Formula  Space group  System  Method  Result
Sc$_6$O$_6$SeS$_2$  P$\bar{3}$1m, No. 162  -  MACE-MPA-0 (machine-learned potential)  single-crystal elastic constant C44 83.74 GPa; Poisson's ratio from the Hill-averaged bulk and shear moduli 0.256; v$_L$ (polycrystal) 7.558 km/s; transverse wave speed c$_T$ in a polycrystalline solid 4.330 km/s; Debye temperature Θ$_D$ from the average sound velocity 593.0 K
HfZrNbSb  I4/mmm, No. 139  same cell size and shape as ZrTiNbSb  r2SCAN+D3(BJ)-ATM  mean density of states in a window of roughly ±0.2 eV centred on E$_F$ 0.527 states/eV per atom